Simulation summary

1. anatase (titanium(IV) oxide), H_{i}-Al_{Ti}, charge +1, spin 1/2, about Cs symmetry, nucleus: Ti with 6 O at 1.85 to 2.08 Å, 2.08 Å from the atom with the most spin: DFT-HSE06 (remark: a lower, rearranged state exists) smallest-magnitude principal value of the ⁴⁷Ti hyperfine tensor 2.80 MHz, intermediate-magnitude principal value of the ⁴⁷Ti hyperfine tensor 3.31 MHz, largest-magnitude principal value of the ⁴⁷Ti hyperfine tensor 3.48 MHz, core correction A1c to the isotropic ⁴⁷Ti HFCC -1.13 MHz